Formula, Case, Method, Remark, Atomic s spin population ρs in the PAW sphere [electrons], on-site p spin magnetisation within the PAW radius [electrons]
amorphous InGaZnO4, "O atom (neighbours Ga at 2.04 Å (which has 5 O), In at 2.12 Å (6 O), In at 2.13 Å (5 O), In at 2.49 Å (5 O); 2.61 Å from the defect) at an O vacancy (charge +1; the missing O was bonded to 3 In and 1 Zn; nearest metals In at 2.1 Å, In at 2.3 Å, In at 2.4 Å, Zn at 2.4 Å and Zn at 3.0 Å)", HSE06 on r2SCAN geometries, a learned potential made the glass; it may ionize in a larger cell; this form is never the stable one in HSE06, 0.011, 0.030